First-principles data

* a-InGaZnO4 model prepared by cooling at 270 K/ps, O atom (bonded to 2 In and 1 Zn; 3.30 Å from the defect) at an O vacancy (charge +2; the missing O was bonded to 1 In and 2 Zn; nearest metals Zn at 1.9 Å, Zn at 2.3 Å, In at 2.4 Å, Zn at 3.3 Å and In at 3.3 Å): r2SCAN meta-GGA (remark: not checked against measurements; a learned potential made the glass; without the cell's charged background, about 0.2 eV higher per unit of positive charge; with the core hole its sign may differ) O 1s binding energy shift in the initial-state approximation, relative to the O mean in the pristine film -0.23 eV, initial-state oxygen 1s core-electron binding energy minus that of the same atom without the defect -0.09 eV